reaction CH<sub>2</sub>C(CH)O* + O* → CH<sub>2</sub>C(C)O* + OH* on the Rh(111) surface by rev-vdW-DF2 (remark: not checked against measurements) -> energy change of the surface reaction, each species adsorbed on its own 0.19 eV
the reaction SiFI3* → SiFI2* + I* on Si-terminated NbSi2(10-12) by RPBE//rev-vdW-DF2 (remark: not checked against measurements) -> energy change of the surface reaction, each species adsorbed on its own -1.38 eV
the reaction CH3O* → HCHO* + H* on Mo(110) by rev-vdW-DF2 (remark: not checked against measurements) -> energy change of the surface reaction, each species adsorbed on its own -0.23 eV
m-ZrO<sub>2</sub>(-111) hydroxylated with 4.5 bridging OH nm⁻², reaction Hf(NMe2)4 → Hf(NMe2)3* + NMe2* (Hf(NMe2)4 = tetrakis(dimethylamido)hafnium), 1.33 nm² surface unit cell by ωB97M-V//r2SCAN+rVV10 (remark: not checked against measurements) -> reaction energy to the adsorbed products, relative to the separated reactants -2.70 eV
m-HfO<sub>2</sub>(-111), clean surface, etch step *Hf + *OH + HCl(g) → *Hf-Cl + H2O(g) (HCl turning OH into H2O; once the site has reacted with 1 HCl), surface unit cell of 1.31 nm² by r2SCAN+rVV10 (remark: not checked against measurements; other bonds change too) -> ΔE<sub>rxn</sub> (separated reactants → separated products) -0.17 eV, product desorption energy 0.73 eV
B-doped silica glass with B/Si = 4/15 (simulated as Si<sub>30</sub>B<sub>8</sub>O<sub>72</sub>), reaction Si-O + HF → Si-F + H-O of one molecule with one Si-O bond, attack on the Si of one SiO4 unit, at a 1.63 Å bond selected for a low-lying product, leaving O attached to 1 B and 1 Si at an angle of 137° by r2SCAN on r2SCAN+rVV10 geometries (remark: the same calculation in r2SCAN+rVV10 missed its lab check on reaction energies; the glass is a bond-switching model) -> reaction energy ΔE referenced to the isolated molecule and the bare glass, negative if favorable -0.92 eV
Ru(C2H5)Cl3* + H* → RuCl3* + C2H6* on Al-terminated RuAl(100) by rev-vdW-DF2 (remark: this method puts whole depositions too far uphill; a bond is so stretched that an adsorbate may be little more than its pieces) -> energy change of the surface reaction, each species adsorbed on its own 0.36 eV
OH-terminated amorphous Al<sub>2</sub>O<sub>3</sub> (7.2 OH nm⁻²), reaction Mo(cht)(CO)3 → Mo(cht)(CO)2* + CO (Mo(cht)(CO)3 = tricarbonyl(cycloheptatriene)molybdenum) at a full inhibitor layer of acetylacetone (enol) (bound by Hacac + OH* → C5H7O2* + H2O; 3.6 per nm²), 1.11 nm² surface unit cell by r2SCAN+rVV10 (remark: not checked against measurements; a surface atom is drawn up, over an unknown barrier; one patch of a glass that a learned potential made; the slab has a lower form) -> reaction energy to the adsorbed products, relative to the separated reactants 1.62 eV, ΔE<sub>rxn</sub> (separated reactants → separated products) 1.94 eV